{"formula": "thermal Rh ALD recipe on Rh(111) with Rh(HFAC)(CO)2 dosed first and N2H4 second", "case": "doses: 10 Pa for 2 s then 100 Pa for 10 s, with 5 s purges, hfac: hexafluoroacetylacetonate", "xc": "a mean-field microkinetic model on r2SCAN+rVV10//rev-vdW-DF2 (worse than guessing on published processes)", "remark": "this model missed its lab check; the model has no sink for the precursor's carbon, so any that stays limits growth; no sign that the precursor is stable; the slab's lower magnetic state isn't used", "maximum ALD window temperature in a 50–400 °C scan [°C]": 400}
{"formula": "Ru(acac)3/purge/O2/purge/H2/purge recipe for thermal ALD of Ru on Ru(0001)", "case": "doses: 10 Pa for 2 s then 100 Pa for 10 s then 100 Pa for 10 s, with 5 s purges, acac: acetylacetonate", "xc": "a mean-field microkinetic model on r2SCAN+rVV10//rev-vdW-DF2 (worse than guessing on published processes)", "remark": "this model missed its lab check; the model has no sink for the precursor's carbon, so any that stays limits growth; no sign that the precursor is stable", "maximum ALD window temperature in a 50–400 °C scan [°C]": 400}